optB88-vdW//rev-vdW-DF2 gives the reaction CuI* + H* → Cu* + HI* on Al-terminated θ-CuAl2(001) precovered with 19.2 H per nm² (1.46 nm² cell) (remark: this method puts whole depositions too far uphill; the surface itself rearranges) a ΔE_rxn (species adsorbed separately) of 1.48 eV.
HSE06-D3(BJ)//r²SCAN+rVV10 gives the reaction O-SiH2(NHtBu)* + H2O → O-SiH2(OH)* + tBuNH2 (co-reactant's ligand exchange; following O-H* + SiH2(NHtBu)2 → O-SiH2(NHtBu)* + tBuNH2; the grafted Si is bonded to two O of the surface) on hydroxylated HfO2 (monoclinic) (-111), 2.3 terminal + 2.3 bridging OH/nm^2 (1.31 nm² cell) (remark: not checked against measurements; other bonds change too) a reaction energy ΔE, separated reactants → separated products of -0.02 eV, a reaction energy excluding product desorption (separated reactants to adsorbed products) of -0.93 eV and an energy required to desorb the gaseous product of 0.91 eV.